| Formula | Space group | Case | Method | Remark | ⁷⁵As nuclear quadrupole coupling constant [MHz] | N↑ − N↓ in the atom's Voronoi cell [electrons] |
|---|---|---|---|---|---|---|
| zinc-blende GaAs | F-43m | Ag on Ga's site, charge -1, spin 1/2, about C1 symmetry, nucleus: As with 3 Ga at 2.40 to 2.44 Å and 1 Ag at 2.51 Å, 4.06 Å from the atom with the most spin | PBEsol on HSE06 geometries | sensitive to the k-mesh | -64.2 | 0.075 |
| 4H-silicon carbide | P6_3mc, hexagonal | pair made of As at the Si position and Cl at the C position (As_Si–Cl_C), 4H polytype, charge -1, spin 1/2, on the hexagonal site of C and the hexagonal site of Si, about C1 symmetry, nucleus: As with 3 C at 1.91 Å and 3 Si at 2.52 to 2.53 Å, part of the defect, 4.18 Å from the atom with the most spin | PBEsol on HSE06 geometries | - | -177 | 0.000 |